Calculated properties

When rhombohedral Zn5Be2Se2Te5 (space group R3m) is calculated with PET-OMat-S (machine-learned potential), the elastic constant C44 is 22.60 GPa, the Poisson's ratio (Hill average) is 0.282, the longitudinal speed of sound in a polycrystal is 3.957 km/s, the transverse speed of sound in a polycrystal is 2.181 km/s and the elastic Debye temperature is 244.4 K.
We ran r2SCAN meta-GGA on cubic perovskite ScLaO3 and found that its lowest optical phonon at the zone centre (negative if imaginary) is -147.9 cm⁻¹.
Measurements on InSe (phase not stated) find a formation enthalpy of -28.2 kcal/mol (298 K, combustion calorimetry). We ran rVV10 on β-InSe (initial space group P63/mmc) and found that its formation energy is -0.48 eV/atom.
We ran BLYP on orthorhombic Mn2ScB6 (space group Immm) and found that its theoretical band gap is 0.00 eV.
When Sn2BO3Br (space group P321) (on the lattice of Pb2BO3Br) is calculated with vdW-DF3-opt2, the theoretical band gap is 2.68 eV.
When cubic Co6Hf2C (space group Fm-3m) is calculated with PET-OMat-S (machine-learned potential), the shear modulus (Hill average) is 103.5 GPa, the Young's modulus (Hill average) is 266.1 GPa, the elastic constant C11 is 312.4 GPa, the elastic constant C12 is 154.4 GPa, the elastic constant C44 is 124.0 GPa and the Poisson's ratio (Hill average) is 0.286.
We ran r2SCAN meta-GGA on monoclinic Al5Cu2NiIr2 (space group Cm) ((010)-plane biaxial strain: +1.5%) and found that its lattice constant a is 12.14 Å, its lattice constant b is 4.119 Å, its lattice constant c is 6.983 Å, its density is 8.025 g/cm³, its mean distance to the nearest neighbour is 2.474 Å and its shortest distance from Cu to its first shell of neighbours is 2.519 Å.
When LaFeO3 (orthorhombic perovskite, Pnma) is measured, the saturation moment per atom is 0.0088 μB (single crystal, in a saturating field, weak ferromagnetic moment of canted antiferromagnet, bulk). When LaFeO3 (space group R-3c) (spins up-down-up-down) is calculated with DFT (PBEsol), the net magnetic moment is 0.00 μB/atom.